DFT results

compound  space group  theory  D(EF) [per eV per atom]
Yb2V2O7  Fd-3m  r²SCAN+U  0.55